Calculated properties

PBEsol run on Ba2NbZrO6 (space group P4/mmm, tetragonal), biaxially strained by -1.5% in the (100) plane finished: total density of states (TDOS) at EF = 0.205 states/eV per atom, mean in-plane stress (negative in compression) = -5.984 GPa
PBE run on Mn2Fe2Ni (space group Fmm2) finished: total density of states (TDOS) at EF = 1.197 states/eV per atom, near-EF spin polarization = 16.73 %, largest atomic spin magnetic moment = 2.526 Bohr magnetons
GFN1-xTB (tight binding) run on CSi3 (space group P-4m2, tetragonal), at a pressure of 6 GPa finished: total density of states (TDOS) at EF = 0.109 states/eV per atom
PBEsol run on NbSnC2 (space group P-4m2) finished: total density of states (TDOS) at EF = 0.521 states/eV per atom, Fermi-surface average of vF = 4.239 10⁵ m/s
LDA run on Heusler MgPd2In finished: total density of states (TDOS) at EF = 0.368 states/eV per atom, Fermi-surface average of vF = 9.664 10⁵ m/s
PBEsol run on RuNiAl2 (space group P4/mmm, tetragonal), ε_[001] = +2.4%, uniaxial finished: total density of states (TDOS) at EF = 0.352 states/eV per atom, Fermi-surface average of vF = 5.365 10⁵ m/s, strain energy Es = 5.608 meV/atom, axial stress under uniaxial loading (tensile positive) = 5.732 GPa
PBEsol run on MnCo (space group P4/mmm, tetragonal), biaxially strained by -1% in the (110) plane finished: total density of states (TDOS) at EF = 1.072 states/eV per atom, Fermi-surface average of vF = 3.629 10⁵ m/s, near-EF spin polarization = 35.14 %, largest atomic spin magnetic moment = 0.833 Bohr magnetons, strain energy Es = 2.987 meV/atom, mean in-plane stress (negative in compression) = -4.737 GPa
PBEsol run on Ge2Sn3Si3 (space group R3m, rhombohedral) finished: total density of states (TDOS) at EF = 0.037 states/eV per atom